{"compound": "monoclinic ZrO2", "space_group": "P21/c", "system": "Re on Zr's site, net spin 0 μB at charge -3 and 1 μB at charge -4, in a metastable form at charge -3", "method": "HISS", "remark": "one charge is never the lowest (negative U); a lower electronic state was found; such values missed their lab check", "lattice relaxation energy in charge state -3, starting from the relaxed structure of charge state -4 [eV]": 1.03, "mean number of phonons emitted (Huang–Rhys factor) on relaxing in charge state -3 from the charge -4 geometry": 26, "energy of the effective phonon mode at charge -3, 1D configuration coordinate for the -3/-4 transition [meV]": 33, "lattice relaxation energy in charge state -4, starting from the relaxed structure of charge state -3 [eV]": 1.04, "mean number of phonons emitted (Huang–Rhys factor) on relaxing in charge state -4 from the charge -3 geometry": 26, "energy of the effective phonon mode at charge -4, 1D configuration coordinate for the -3/-4 transition [meV]": 34}
{"compound": "β-Ga2O3", "space_group": "C2/m", "system": "Li on Ga's site, on the Ga site with 4 O neighbours at a mean 1.84 Å, net spin 1 μB at charge -1 and 0 μB at charge -2, in a metastable form at charge -2", "method": "DD-r2SCAN", "remark": "such values missed their lab check", "emission FWHM at 0 K for electron capture in charge state -1 [eV]": 0.62}
{"compound": "a-Al₂O₃ (7.2 OH/nm²)", "system": "intact adsorbed tBuNH2, coverage 0.90 × 10¹⁴ cm⁻²", "method": "r2SCAN on r2SCAN+rVV10 geometries", "remark": "one small patch, and a learned potential made the glass; the surface is metastable, as it has a lower form", "adsorption-induced vacuum level shift ΔE_vac (relative to the surface without adsorbate) [eV]": -0.82}
{"compound": "non-crystalline InGaZnO₄ formed by cooling at 3 kelvin per picosecond", "system": "Zn atom (bonded to 4 O; 3.59 Å from the defect) at interstitial H (charge -1; as H on metal; nearest metals Zn at 1.6 Å, Ga at 2.0 Å, Zn at 2.2 Å, Zn at 2.8 Å and Ga at 2.9 Å)", "method": "r²SCAN", "remark": "not checked against measurements; a learned potential made the glass; usually not the lowest form at this charge; without the cell's charged background, about 0.2 eV higher per unit of positive charge; with the core hole its sign may differ", "Zn 1s binding energy shift in the initial-state approximation, relative to the Zn mean in the pristine film [eV]": -0.18, "defect-induced initial-state shift in the Zn 1s binding energy of the same atom [eV]": -0.09}
{"compound": "Si(100)-(2×1) with H-Si-Si-H surface dimers (one H per dimer atom)", "system": "reaction Si-H* + Ru(EtCp)(dmpd) → Si-Ru(EtCp)* + Hdmpd (Ru(EtCp)(dmpd) = (2,4-dimethylpentadienyl)(ethylcyclopentadienyl)ruthenium), 1.18 nm² slab cell, gas phase at 10 Pa", "method": "transition-state theory on optB88-vdW//r2SCAN+rVV10", "remark": "not checked against measurements", "Arrhenius activation energy of the gaseous product's desorption step, 250 °C [eV]": 1.64, "250 °C desorption rate constant of the gaseous product, as log10(k/s⁻¹)": 4.0}
{"compound": "AlH₂(CH₃) adsorbed on the Al-terminated (110) surface of γ-TiAl", "method": "optB88-vdW//rev-vdW-DF2", "remark": "the same calculation in rev-vdW-DF2 missed its lab check on binding energies", "harmonic free energy of adsorption at 10 Pa and 200 °C [eV]": -0.65, "harmonic free energy of adsorption at 10 Pa and 300 °C [eV]": -0.39, "harmonic free energy of adsorption at 10 Pa and 400 °C [eV]": -0.14}
{"compound": "F atom adsorbed on Rh(111) at an I precoverage of 4.0 nm⁻²", "system": "cell cross-section 1.01 nm^2", "method": "optB88-vdW//rev-vdW-DF2", "remark": "the same calculation in rev-vdW-DF2 missed its lab check on clean surfaces", "chemisorption or physisorption energy (negative if bound) [eV]": -3.79, "adsorption energy penalty vs. the clean surface (positive = weaker binding) [eV]": -0.05}
{"compound": "oxygen interstitial defect in a-In-Zn-O, In/Zn = 1/3", "method": "r²SCAN", "remark": "a learned potential made the glass; not checked against measurements, and a related check on crystals missed", "site-to-site variation (standard deviation) of the 0/-2 defect level [eV]": 0.15, "standard deviation of ε(0/-2) − E_VBM across sites [eV]": 0.17}
{"compound": "gas-phase electron-impact dissociative ionization HfS + e⁻ → S⁺ + Hf + 2e⁻", "method": "B2GP-PLYP-D3(BJ)//ωB97X-D3(BJ)", "remark": "not checked against measurements; includes a large, rough spin-orbit shift; an atom's spin-orbit lowering may be too small", "thermochemical threshold at 0 K [eV]": 16.36}
{"compound": "ordered Hf₀.₅Zr₀.₅O₂", "space_group": "Pc", "system": "vacancy-F pair (V_Zr–F_O), polar orthorhombic phase, alternating Hf/Zr (001) layers, charge state -1, O site coordinated by 2 Hf (2.04–2.13 Å) and 1 Zr (2.17 Å)", "method": "r²SCAN", "remark": "such values missed their lab check", "O 1s binding energy shift relative to defect-free bulk in the initial-state approximation (single atom 2.1 Å from the defect centre) [eV]": 1.08, "O 1s binding energy shift relative to defect-free bulk in the initial-state approximation (single atom 2.2 Å from the defect centre) [eV]": -0.70, "initial-state O 1s core-level binding-energy shift relative to the perfect crystal (single atom 2.4 Å from the defect center, lower value of the 2 inequivalent sites at that distance) [eV]": -0.94, "initial-state ΔEB(O 1s) w.r.t. perfect crystal (one atom at r = 2.4 Å from defect center, higher-valued of 2 site types at this r) [eV]": 1.88, "O 1s binding energy shift relative to defect-free bulk in the initial-state approximation (single atom 2.7 Å from the defect centre) [eV]": 0.03, "O 1s binding energy shift relative to defect-free bulk in the initial-state approximation (single atom 3.2 Å from the defect centre) [eV]": -0.07}
{"compound": "AlP", "space_group": "F-43m", "system": "90° Shockley partial dislocation, Burgers vector 1/6⟨112⟩, line along ⟨110⟩, glide plane (111), core structure: glide set, with the single-period reconstruction, dipole array with cores 19 Å apart", "method": "r²SCAN", "remark": "not checked against measurements; the cell has little or no gap, so it may not be converged", "average dislocation core energy of the Al-core and P-core dislocations, core cutoff radius b [eV/Å]": 0.365, "total energy per unit length of dislocation line, E_core + Eel + ESF, Al/P core average [eV/Å]": 0.734}
{"compound": "PSG with a 1:8 P:Si atomic ratio (modeled as Si₃₂P₄O₇₄)", "system": "one H2 molecule, at the minimum-energy site of one simulation cell, centre 3.06 Å from the closest atom of the guest-free glass, closest contact H···O = 2.70 Å", "method": "r2SCAN on r2SCAN+rVV10 geometries", "remark": "not checked against measurements; the glass is a bond-switching model", "solution energy E_sol (gas-phase reference, negative = bound) [eV]": -0.04}